YPt₂Cu (No. 139) by MS-PBEl => N(E) within ~0.2 eV of EF 0.313 states/eV per atom, average electron speed at the Fermi level 6.671 10⁵ m/s
V₃GaC(110) slab (No. 63), slab thickness = 5.7 Å by DFT (r2SCAN) => N(E) within ~0.2 eV of EF 0.844 states/eV per atom
Fe₂Pd₃Ni(100) slab (No. 12), slab thickness = 7.9 Å by BEEF-vdW => N(E) within ~0.2 eV of EF 0.801 states/eV per atom, near-EF spin polarization -64.25 %, maximum site-projected spin moment 3.227 μB
CrRuIrGa(110) slab (No. 216), slab thickness = 4.2 Å by DFT (r2SCAN) (remark: not the ground state; doubtful) => N(E) within ~0.2 eV of EF 0.636 states/eV per atom, near-EF spin polarization 41.20 %, maximum site-projected spin moment 3.061 μB
ScAlGe(100) slab (No. 12), slab thickness = 16.4 Å by HSE12+SOC => N(E) within ~0.2 eV of EF 0.337 states/eV per atom
ZrTiB4 (P6/mmm) by BLYP => N(E) within ~0.2 eV of EF 0.131 states/eV per atom
VMo₆(0001) slab (No. 166), slab thickness = 6.3 Å by HISS => N(E) within ~0.2 eV of EF 0.760 states/eV per atom
Ti₂Mo₃(112̄0) slab (No. 166), slab thickness = 8.8 Å by hybrid DFT (HSE06) => N(E) within ~0.2 eV of EF 0.583 states/eV per atom
Zr₂TaSe₅Te (No. 8), free-standing 2D crystal, layer count 1 by HSE06+D3(BJ) => N(E) within ~0.2 eV of EF 0.275 states/eV per atom
Mg6CuZn (I4/mmm), (100) surface, 8.8 Å film by DFT (r2SCAN) (remark: doubtful) => N(E) within ~0.2 eV of EF 0.353 states/eV per atom
Au₃SnSb₂(100) slab (No. 139), slab thickness = 4.0 Å by DFT (r2SCAN) => N(E) within ~0.2 eV of EF 0.388 states/eV per atom
Ba2SnBi2 (Immm) by hybrid DFT (HSE06) => N(E) within ~0.2 eV of EF 0.358 states/eV per atom